DFT results

## Sc2TiBiO6 (R3), +1.6% biaxial strain in the (11-20) plane
PBEsol results
magnetic moment: 0.10 μ_B/atom

## WTi2VO8 (C222, #21), +3.6% uniaxial strain along [010]
PBEsol results
magnetic moment: 0.22 μ_B/atom